First-principles data

TASK predicts that In2Mg2Se3Te2 (P-3m1) has a directionally averaged hole effective mass (harmonic mean) of 0.465 mₑ.
GGA-PBEsol gives RbKPdH2 (I4mm) a directionally averaged hole effective mass (harmonic mean) of 1.402 mₑ, a Hill-averaged shear modulus GH of 9.26 GPa, a Young's modulus (Voigt–Reuss–Hill average) of 23.69 GPa, a C11 of 31.81 GPa and a C12 of 14.87 GPa.
MGGAC gives N6Zn (C2) a directionally averaged hole effective mass (harmonic mean) of 1.767 mₑ.
r²SCAN+rVV10 gives Ag2ZrCl6 (R-3) a directionally averaged hole effective mass (harmonic mean) of 2.184 mₑ.
GGA-PBEsol gives Pb7S2Se3Te2 (R3m) a directionally averaged hole effective mass (harmonic mean) of 0.764 mₑ.
vdW-DF-cx predicts that AlB4N3P2 (R3m) has a directionally averaged hole effective mass (harmonic mean) of 0.406 mₑ.
GAM predicts that Ag3K3P2 (R-3m) has a directionally averaged hole effective mass (harmonic mean) of 0.740 mₑ.
GGA-PBEsol predicts that Al4AsGa2Sb5 (R3) has a directionally averaged hole effective mass (harmonic mean) of 0.153 mₑ, a Hill-averaged shear modulus GH of 30.69 GPa, a Young's modulus (Voigt–Reuss–Hill average) of 77.82 GPa, a C11 of 101.3 GPa, a C12 of 37.81 GPa and a C13 of 26.68 GPa.
mBJ predicts that AlAsIn2P2 (Cm) has a directionally averaged hole effective mass (harmonic mean) of 0.286 mₑ.
LDA+U predicts that FeINaO6 (P312) has a directionally averaged hole effective mass (harmonic mean) of 2.115 mₑ and a maximum spin magnetic moment on a single atom of 1.982 μ_B.
TASK gives Pb3SSeTe (Cmcm) a directionally averaged hole effective mass (harmonic mean) of 0.176 mₑ.
LDA predicts that rock-salt CsF (Fm-3m) (under uniaxial strain of -0.8% in the [001] direction) (remark: doubtful) has a directionally averaged hole effective mass (harmonic mean) of 1.820 mₑ.